In experiments on SiO2 (amorphous), the ionisation energy is 9.4 eV. the (100) tetragonal SiO2 surface (space group I4_1/amd, no. 141) (3.5 Å film) was studied in PBE, where its ionization energy equals 8.07 eV.